r²SCAN gives an interstitial N atom in Rh in No. 225 (ground-state configuration, N adjacent to 6 Rh) a minimum N-Rh distance of 2.01 Å and a distance from N to the nearest ideal Rh lattice site of 1.90 Å.

r²SCAN predicts that interstitial N in RhAl in Pm-3m (most stable site, N next to 2 Rh and 4 Al) has a minimum N-Rh distance of 1.98 Å, a minimum N-Al distance of 1.99 Å and a distance from N to the nearest ideal Rh lattice site of 1.49 Å.